compound & theory & d$_{TS}$(ad–Ir), shortest, lowest-barrier hop [Å] & perpendicular height at the transition state for the most favourable hop, referenced to the clean surface's highest atom [Å] & Bader partial charge at the lowest-barrier hop's transition state [e] & magnitude of the adatom's Hirshfeld spin moment at the transition state of the lowest-barrier hop [μB] \\
\hline
isolated Si adatom on Ir(111) & r2SCAN+rVV10 & 2.30 & 1.86 & 1.05 & 0.00 \\